Computed values

formula; system; theory; remark; result
a free-standing (100) film of 6 cation layers cut from antipolar orthorhombic (Pbca) Hf0.5Zr0.5O2; indexed on a 10.0 × 5.2 × 5.1 Å cell, Hf and Zr in alternate planes, with 1 HCl taken up on each face per 27 Å² cell; HSE06 on r2SCAN+rVV10 geometries; not checked against measurements; "surface formation energy (mean of both faces, relative to the crystal and free HCl at 0 K) 0.72 J m⁻²; energy with respect to the bulk monoclinic (P21/c) phase and isolated HCl at 0 K 253.5 meV per cation; total energy of the corresponding bulk phase relative to the bulk m-phase (P21/c) 55.4 meV per cation"
isolated TiO2(001) slab of 6 cation planes built from the α-PbO2-like Pbcn phase; indexed using lattice parameters 4.5, 5.5 and 4.9 Å, 2×1 simulation cell, 2 HF per 50 Å² added to each of the two surfaces; r2SCAN on r2SCAN+rVV10 geometries; not checked against measurements; "surface formation energy (mean of both faces, relative to the crystal and free HF at 0 K) 0.11 J m⁻²; E_ads per HF on the clean slab (negative if exothermic) -1.865 eV"